DFT results

When Be₂MgCdSe₄ (space group I4̄, #82) is calculated with DFT (r2SCAN), the formation energy from the elements is -0.99 eV per atom.
When chalcopyrite silver aluminum selenide (space group I4̄2d, #122) (uniaxial strain ε = -1% along [100]) is calculated with DFT-PBEsol, the total energy per atom referenced to zero strain is 0.262 meV atom⁻¹ and the σ (uniaxial, tension positive) is -0.345 GPa.
We ran DFT (r2SCAN) on MgYZn₄ (space group P6/mmm, #191) and found that its formation energy from the elements is -0.33 eV per atom.
We ran DFT-PBEsol on In2Al5As4P3 (space group R3m) (+1% biaxial strain in the (0001) plane, other dimensions held) (remark: without LO-TO splitting) and found that its top zone-centre optical mode is 433 cm⁻¹.
When Cd₂HgZnS₄ (space group P4̄m2, #115) is calculated with DFT-PBEsol (remark: without LO-TO splitting), the top zone-centre optical mode is 298 cm⁻¹.
We ran hybrid DFT (HSE06) on LaPt2Zn2 (space group P4/mmm) and found that its mean density of states in a window of roughly ±0.2 eV centred on E_F is 0.389 states/eV per atom.
We ran MACE-MPA-0 (machine-learned potential) on Ta₄CuAgAl₆ (space group C2/m, #12) (remark: without LO-TO splitting) and found that its top zone-centre optical mode is 281 cm⁻¹.
When KNaSnPbBr₆ (space group R3, #146) is calculated with DFT (r2SCAN), the formation energy from the elements is -1.42 eV per atom.
When ZrSnS2Se2 (space group Pm) (at 6 GPa) is calculated with r2SCAN+D3(BJ), the mean density of states in a window of roughly ±0.2 eV centred on E_F is 0.085 states/eV per atom.
When V₃TaN (space group Pm3̄m, #221) is calculated with SG4, the formation energy from the elements is -0.55 eV per atom.
When In₂Ga₂AsSb₃ (space group P4̄m2, #115) (in the unit cell of In₂Al₂AsSb₃) is calculated with hybrid DFT (HSE06) (remark: without LO-TO splitting), the top zone-centre optical mode is 221 cm⁻¹.
We ran vdW-DF-C09 on MgSc2SiO6 (space group R3) and found that its average electron effective mass is 2.19 mₑ.